r2SCAN+rVV10 gives Al1 N2 O1 Ti4 [Amm2, No. 38] a calculated band gap of 0.0 eV.
HSE gives a Sb substitutional on Se (SbSe) (next to 4 Zn) in ordered Hg0.25Zn0.75Se0.5Te0.5 [P3m1, No. 156] (1 out of 8) a calculated widest gap near the Fermi level of 0.916 eV and a calculated gap between filled and empty levels of 0.000 eV.
r2SCAN+SOC gives the Al3 Ti1 Zr2(10-10) surface [P6_3/mmc, No. 194] (4.7 Å thick layer) (remark: doubtful: it includes the strain energy of another functional's geometry) a surface energy of 1.7 J/m2.
HSE predicts that the (110) face of vacancy-ordered double perovskite rubidium hexabromopalladate(IV) (14.6 Å thick layer) has an ionization energy of 7.2 eV.
HSE gives La2Ni2O5 [P42/m] a calculated smallest direct gap of 3.352 eV.
r²SCAN gives the magnesium boronitride(0001) surface [P6_3/m, No. 176] (11.2 Å thick layer) a calculated smallest direct gap of 2.615 eV.
r2SCAN+D3(BJ) predicts that a Pt substitutional on Ta (PtTa) (site 3 of 3) in tantalum(IV) selenide [P-6m2, No. 187] (25% Pt doping) has a lattice constant a of 3.482 Å, a lattice constant c of 24.63 Å, a mean distance from the doped site to its 6 nearest neighbours of 2.523 Å and a change in volume per atom of -2.213 %.
PET-OMat-S (machine-learned potential) predicts that B1 Ca1 N3 Sr2 [P4/mmm, No. 123] has an elastic constant C44 of 13.94 GPa and a Poisson's ratio (Hill average) of 0.318.
GGA-PBEsol predicts that O1 Zr2 [P-3m1, No. 164] has a volume of 16 Å³/atom.
r²SCAN gives Cu4 Mo1 Ni3 [Pmm2, No. 25] an elastic Debye temperature of 379.7 K.
GGA-PBEsol gives an Ag substitutional on Cu (AgCu) (site 2 of 2) in Cu3 Zn1 [I4/mmm, No. 139] (1 out of 24) a density of states within about 0.4 eV of the Fermi level of 0.277 states/eV per atom.
optPBE-vdW predicts that a neutral Sb-on-In antisite (SbIn) (site 4 of 5) in In5 Sb3 Sn1 Te1 [P1, No. 1] (30-atom cell, μ_i = μ_i(pure element)) (remark: doubtful: it includes the strain energy of another functional's geometry) has a formation energy of 1.0 eV.
HSE gives a Ga substitutional on Pt (GaPt) (site 2 of 3) in Ca2 Pt4 Si3 Zn1 [P-4m2, No. 115] (1 out of 16) a density of states within about 0.4 eV of the Fermi level of 0.367 states/eV per atom.
r2SCAN+rVV10 predicts that Mg substituting for Co (site 1 of 2) in Ca3Co2O6 [R-3c] (1 in 8) has a substitution energy of -3.3 eV.
GGA-PBEsol gives Cr3 Ga2 Mn1 [Amm2, No. 38] a volume of 12 Å³/atom.
GGA-PBEsol predicts that a Mn substitutional on Ti (MnTi) in Ge1 Nb1 Ti1 [P4/nmm, No. 129] (1 out of 8) has a substitution energy of 0.4 eV.
GGA-PBEsol predicts that the Ag1 Pd2 Sn2(10-10) surface [P-3m1, No. 164] (11.8 Å thick layer) has a surface energy of 1.3 J/m2.
HSE gives Ga1 Mg6 Sn1 [P4/mmm, No. 123] a density of states within about 0.4 eV of the Fermi level of 0.302 states/eV per atom.
LDA (VWN) gives In1 Pd4 Pt4 [I4/mmm, No. 139] a density of states within about 0.4 eV of the Fermi level of 1.048 states/eV per atom.
HSE gives the (001) surface of GdBiO4 [P21/c] (7.7 Å film) a calculated band gap of 1.8 eV.
HSE gives a Cd substitutional on Bi (CdBi) in pyroxene-type BiGaO3 (1 out of 8) (remark: doubtful: it includes the strain energy of another functional's geometry) a substitution energy of 2.2 eV.
SevenNet-l3i5 (machine-learned potential) gives a neutral H vacancy (VH) (site 2 of 2) in CaH2O2-II (40-atom cell, μ_i = μ_i(pure element)) a formation energy of 2.7 eV.
GGA-PBEsol predicts that Nb3 Se4 [P6_3/m, No. 176] has a formation energy of -0.9 eV/atom.
SevenNet-l3i5 (machine-learned potential) gives a neutral Ge vacancy (VGe) (10-fold site) in Ge4 Ni7 [P-6m2, No. 187] (Ni-rich limit, 33-atom supercell) a formation energy of 0.3 eV.